| Compound | Space group | System | Functional | Calculated band gap [eV] |
|---|---|---|---|---|
| LiCd2GaS4 | I-4, tetragonal | +3% biaxial strain in the (001) plane | GLLB-SC | 3.21 |